Q: What does a photovoltaic cell's simulation (drift-diffusion, with G0W0's gap and AMSET on r²SCAN's bands) give for rhombohedral CdAlSbS (R3m, rhombohedral) (light: sun, lifetime: 1, gap: G0W0, bands: semilocal)?
A: The cell efficiency in sunlight is 10.6 %, the open-circuit voltage in sunlight is 0.45 V, the short-circuit current per watt in sunlight is 350 mA/W and the fill factor in sunlight is 68 %.